Calculated properties

* diamond cubic elemental silicon [Fd3̄m], pair made of substitutional N and substitutional Au, charge 0, spin 1, about C3v symmetry, nucleus: Si with 4 Si at 2.36 Å, 5.9 Å from the atom with the most spin, mean of 3 alike: r²SCAN on HSE06 geometries (remark: the ground state is unsure; the isotropic part lacks core polarization) isotropic ²⁹Si hyperfine coupling a -7.10 MHz, axial ²⁹Si hyperfine coupling b (A∥ = a + 2b) -1.42 MHz
* 4H-carborundum, substitutional Ni on the Si site, 4H polytype, charge -2, spin 1, on the hexagonal site of Si, about C3v symmetry, nucleus: Si with 4 C at 1.81 to 1.91 Å, 3.05 Å from the atom with the most spin, mean of 3 alike: r²SCAN on HSE06 geometries (remark: the isotropic part lacks core polarization) isotropic ²⁹Si hyperfine coupling a -8.53 MHz, axial ²⁹Si hyperfine coupling b (A∥ = a + 2b) -0.83 MHz
* beta-trisilicon tetranitride, Fe interstitial defect, charge 0, spin 1, about S6 symmetry, nucleus: Si with 4 N at 1.73 to 1.75 Å, 2.77 Å from the atom with the most spin, mean of 6 alike: r²SCAN on HSE06 geometries (remark: the isotropic part lacks core polarization) isotropic ²⁹Si hyperfine coupling a 2.43 MHz, axial ²⁹Si hyperfine coupling b (A∥ = a + 2b) -0.45 MHz
* α-quartz silicon dioxide, pair made of substitutional N on the O site and substitutional C on the Si site, charge 0, spin 1/2, about C1 symmetry, nucleus: Si with 3 O at 1.61 to 1.62 Å and 1 N at 1.74 Å, 1.74 Å from the atom with the most spin: DD-PBE0 on HSE06 geometries (remark: the isotropic part lacks core polarization) isotropic ²⁹Si hyperfine coupling a 44.5 MHz, axial ²⁹Si hyperfine coupling b (A∥ = a + 2b) -1.07 MHz